DFT-HSE06 run on Sn2SiGe3 in #8 (remark: doubtful: it includes the strain energy of another functional's geometry) finished: formation energy = 0.1 eV per atom